## triclinic Pb₄H₆Cl₁₀Si₄ (P-1), uniaxially strained by -1.2% along [100]
rVV10 results
strain energy: 0.220 meV atom⁻¹
applied uniaxial stress (σ > 0 for tension): -0.234 GPa

## trigonal In₂Al₄P₃Sb₃ (P3m1), -3% (0001) biaxial strain, out-of-plane dimension fixed
r2SCAN results
strain energy: 23.89 meV atom⁻¹
average in-plane stress (σxx + σyy)/2 (tensile > 0): -5.023 GPa

## tetragonal Ba₂AgSbO₆ (I4/m), uniaxially strained by +2.4% along [001]
PBEsol results
strain energy: 1.899 meV atom⁻¹
applied uniaxial stress (σ > 0 for tension): 1.757 GPa

## Hf3Ti2S5Se5 (Cm), -1% biaxial strain in the (010) plane
BEEF-vdW results
strain energy: 1.184 meV atom⁻¹
average in-plane stress (σxx + σyy)/2 (tensile > 0): -0.674 GPa

## orthorhombic BaPbHf₂O₆ (Pmm2), shear strain of +6.75% between the [001] and [010] directions
PBEsol results
strain energy: 14.18 meV atom⁻¹
τ: 4.759 GPa

## monoclinic NiTaNb₂W₄ (C2/m), -3% (001) biaxial strain, out-of-plane dimension fixed
PET-OMAD-S (machine-learned potential) results
strain energy: 49.49 meV atom⁻¹
average in-plane stress (σxx + σyy)/2 (tensile > 0): -17.97 GPa

## orthorhombic YSc₃Pd₈Cu₄ (Immm), uniaxially strained by -0.75% along [001]
PET-OMat-S (machine-learned potential) results
strain energy: 0.353 meV atom⁻¹
applied uniaxial stress (σ > 0 for tension): -1.018 GPa

## rhombohedral Li₅HF₄ (R-3m), (0001)-plane biaxial strain: +3%
PET-MAD-S 1.6+D3(BJ) (machine-learned potential) results
strain energy: 6.875 meV atom⁻¹
average in-plane stress (σxx + σyy)/2 (tensile > 0): 4.465 GPa